Simulation summary

PET-MAD-S 1.6 (machine-learned potential) predicts that WMo₃ (R3̄m, no. 166) (-1.2% [11̄00] uniaxial strain) has an energy relative to the unstrained cell of 1.950 meV/atom and a uniaxial stress, positive in tension of -3.289 GPa.
PET-OMat-S (machine-learned potential) gives La₂NiO₄ (Fmmm, no. 69) (sheared by +4.5% between the [110] and [001] axes) an energy relative to the unstrained cell of 5.613 meV/atom and a shear stress of 2.961 GPa.